At the r²SCAN+rVV10 level, LaBi7S12 (P21/m) shows a mean surface energy of the equilibrium morphology of 0.46 J m-2, a relative area of the most exposed facet family in the Wulff construction of 34 %, a flatness of the equilibrium crystal habit of 1.48, a crystal elongation from the Wulff construction of 1.18, a particle sphericity from the Wulff construction of 0.88 and a 5 nm particle formation energy of -0.608 eV atom⁻¹.